r2SCAN+rVV10 gives BeTe(110) [F-43m] on top of Bi2O2Te(103) [I4/mmm] an ideal work of separation of 0.87 J m-2, a shortest distance across the interface of 1.49 Å and an interfacial dipole shift of 0.88 eV.

r2SCAN+rVV10 predicts that ZnO(10-10) [P63mc] on top of KCuO2(110) [Cmcm] has an ideal work of separation of 0.91 J m-2, a shortest distance across the interface of 2.12 Å and an interfacial dipole shift of 3.28 eV.

r2SCAN+rVV10 predicts that Hf3Si2(110) [P4/mbm] on top of AlAs(110) [F-43m] (remark: this method failed a lab check: work of separation) has an ideal work of separation of 2.54 J m-2.

r2SCAN+rVV10 predicts that BL YGaI has a W_sep of 0.237 J m-2, a ks of 9.8 GPa/nm and a vertical gap between the layers' outermost atomic centres of 3.443 Å.